First-principles data

compound & symmetry & system & functional & remark & result \\
\hline
In-Ga-O in the amorphous phase (In:Ga at. ratio 1:1) & - & O atom (bonded to 2 In and 1 Ga; 3.52 Å from the defect) at an O vacancy (charge 0; the missing O was bonded to 4 In; nearest metals In at 1.7 Å, In at 2.1 Å, In at 2.5 Å, In at 2.6 Å and Ga at 3.8 Å) & DFT-r2SCAN & such values missed their lab check; a learned potential made the glass; includes a lasting rearrangement of the glass & ¹⁷O QCC (C_Q) 5.76 MHz; asymmetry ηQ of the quadrupole coupling tensor 0.32 \\
the gas-phase reaction Ru(C2H5)Cp(CO)2 + B(OH)(OSiH3)2 → Ru(OB(OSiH3)2)Cp(CO)2 + C2H6 & - & second reactant: a molecular model of boron's hydroxyl; surface modeled: silica & PW6B95-D3(BJ)//ωB97X-D3(BJ) & not checked against measurements & heat of reaction ΔH at 298 K -24.1 kJ mol⁻¹ \\
amorphous InGaZnO4 & - & O atom (of a hydroxyl; neighbours Ga at 1.87 Å (which has 4 O), Zn at 2.09 Å (4 O), Zn at 2.09 Å (4 O); H at 1.000 Å; 1.0 Å from the defect) at interstitial H (charge +1; as a hydroxyl; nearest metals Ga at 2.5 Å, Zn at 2.5 Å, Zn at 2.5 Å, Zn at 2.6 Å and Ga at 3.0 Å) & LAK on r2SCAN geometries & such values missed their lab check; a learned potential made the glass & ¹⁷O QCC (C_Q) -5.21 MHz; asymmetry ηQ of the quadrupole coupling tensor 0.27 \\
amorphous SiO2 terminated with free OH groups at 1.4 per nm² & - & etch step (*O)3SiF + H2O(g) → (*O)2SiF(OH) + *OH (H2O breaking the Si-O back bond), at the Si that starts bonded to F at 1.58, O at 1.62, O at 1.64 and O at 1.66 Å, whose 1.66 Å bond breaks, 1.45 nm² cell & transition-state theory on HSE06-D3(BJ)//r2SCAN+rVV10 & r2SCAN+rVV10 missed its lab check on barriers; a higher saddle may lie on the way; one patch of a glass that a learned potential made; one site of one small amorphous model; the surface is metastable, as it has a lower form & log10 of the reaction rate per free site in s⁻¹ from the gas phase at 1 Torr and 250 °C 1.2; log10 of the reaction rate per free site in s⁻¹ from the gas phase at 1 Torr and 600 °C 1.5; log10 of the forward rate constant (s⁻¹) at 25 °C, starting from the adsorbed reactant 0.7; log10 of the forward rate constant (s⁻¹) at 250 °C, starting from the adsorbed reactant 5.4; log10 of the forward rate constant (s⁻¹) at 600 °C, starting from the adsorbed reactant 7.9 \\
amorphous Si3N4 surface with 4.3 NH2 nm⁻² and 4.3 NH nm⁻² & - & reaction N-H* + MoCl5 → N-MoCl4* + HCl at a full inhibitor layer of acetylacetone (enol) (bound by Hacac + NH2* → C5H7O2* + NH3; 3.4 per nm²), 1.16 nm² cell & HSE06-D3(BJ)//r2SCAN+rVV10 & not checked against measurements; from a constrained structure, not a true saddle; its edge-sharing tetrahedra may be unusually reactive; one patch of a glass that a learned potential made; the slab has a lower form & ΔE‡ relative to the separated reactants 4.93 eV; Ea from the adsorbed state 6.38 eV; ETS(inhibited) − ETS(uninhibited), each at its best site 6.19 eV \\
diamond cubic Si & Fd-3m & C on Si's site next to S on Si's site, charge +1, spin 1/2, about C3v symmetry, nucleus: Si with 4 Si at 2.35 to 2.36 Å, 5.53 Å from the atom with the most spin, mean of 3 alike & PBEsol on HSE06 geometries & sensitive to the k-mesh & atomic spin population (Voronoi partitioning) 0.010 electrons \\
an adatom of Pt on free-standing monolayer arsenene (buckled honeycomb) & - & - & dielectric-dependent range-separated hybrid r2SCAN & depends on the cell's size; the same atoms are lower as another defect; such values missed their lab check & (1+/0) CTL above the VBM 0.21 eV; (1+/0) CTL below the CBM 2.87 eV; vacuum-aligned ε(+1/0) -6.08 eV \\
anatase TiO2 & I41/amd & Cu on Ti's site, in its lowest form at each charge & DFT-HSE06 & the supercell may bias an open shell's anisotropy; not checked against measurements & ΔE^f (q = -1, EF = Ev, hydrostatic, ΔV/V0 = -1.5%) -16 meV; E_form(ε_biax = -2%) − E_form(ε_biax = 0), (001) plane, q = -1, EF = EV 140 meV; formation energy relative to the unstrained crystal at -1% strain under [100] uniaxial stress, charge -1, Fermi energy at the valence band edge 30 meV \\
a single Ru adatom on Ru(0001) under 3% of biaxial tension & - & - & DFT-PBEsol & not checked against measurements & adatom migration barrier for hopping in the most favorable direction 0.640 eV \\
gas-phase ligand-exchange reaction NbI5 + Al(CH3)3 → Nb(CH3)I4 + Al(CH3)2I & - & - & r2SCAN-D4//ωB97X-D3(BJ) & not checked against measurements & heat of reaction ΔH at 298 K -32.4 kJ mol⁻¹ \\
Rh & Fm-3m & free-standing 1.76 nm thick (111) film, 8 atomic layers, with 8 H atoms/nm² adsorbed in an ordered layer on the top face, 300 K, current along [1-21] & PBEsol on rescaled r2SCAN geometries & not checked against measurements; functionals differ widely on its moments & ballistic conductance per width G/W at -0.2 eV relative to the Fermi level 39.9 G₀/nm; ballistic conductance per width G/W at -0.1 eV relative to the Fermi level 38.4 G₀/nm; ballistic conductance per width G/W at +0.1 eV relative to the Fermi level 39.2 G₀/nm; ballistic conductance per width G/W at +0.2 eV relative to the Fermi level 38.3 G₀/nm \\
methyl-terminated OSG (SiCOH) with Me/Si = 1.0 (Si22C22O33H66 cell) & - & one Ar atom & PBE0-D3(BJ) on r2SCAN+rVV10 geometries & not checked against measurements; the glass is a bond-switching model & median lowest-site insertion energy E_ins (5 cells, free-gas reference, negative = bound) -0.16 eV \\